* amorphous SiO<sub>2</sub> slab terminated with OH at an areal density of 4.1 nm⁻², etch step (*O)2SiF2 + Cl2(g) → (*O)SiClF2 + *OCl (Cl2 breaking the Si-O back bond; once the site has reacted with 1 HF), Si site with initial bond lengths Si-F 1.57, 1.58 Å and Si-O 1.60, 1.61 Å, breaking the 1.60 Å bond, 1.45 nm² cell: r2SCAN+rVV10 (remark: one patch of a glass that a learned potential made; one site of one small amorphous model; the surface is metastable, as it has a lower form) newly formed Si–Cl bond distance in the product state 2.02 Å, newly formed O–Cl bond distance in the product state 1.69 Å